Compound, Symmetry, Case, Theory, Result
BiSb3, R-3m, -, r²SCAN, cell volume per atom 33 Å^3/atom
GaAlSb2, P-4m2, (001) surface, r²SCAN, γ_surf 0.7 J/m^2
CdIn2SnP4, "I-42m, #121", -, r²SCAN, net spin moment 0.0 μB/atom
1T-RhTe2, P-3m1, (0001) surface, r2SCAN+rVV10, γ_surf 0.4 J/m^2
Zn4Te3S, "Pmc21, #26", -, r2SCANh, heat of formation -0.7 eV per atom
CuHgO2, P21/c, -, r2SCAN+U, D_calc 9.47 g/cc; formation energy with respect to competing phases 42 meV per atom
In2O2F, "Ibca, #73", -, r2SCAN+rVV10, spectral width of the transparent region above the lowest plasmon frequency 2.67 eV; width of the spectral range with hyperbolic behavior 0.00 eV; C* value in CIELAB colour space 85; L* 63; color coordinate a* 31; b* value 79
LiZnSn, F-43m, -, r2SCAN+rVV10, net spin moment 0.0 μB/atom
CaPr2Ni2, "R-3m, #166", -, r²SCAN, cell volume per atom 29 Å^3/atom
Ba5Bi6O18, "R3m, #160", -, r²SCAN, spectral width of the transparent region above the lowest plasmon frequency 0.17 eV; width of the spectral range with hyperbolic behavior 0.66 eV; C* value in CIELAB colour space 5; L* 42; color coordinate a* -1; b* value -5
TaWCN, "Pmm2, #25", -, r²SCAN, B_0 379 GPa
Zn2InPN4, "Pmn21, #31", -, r²SCAN, net spin moment 0.0 μB/atom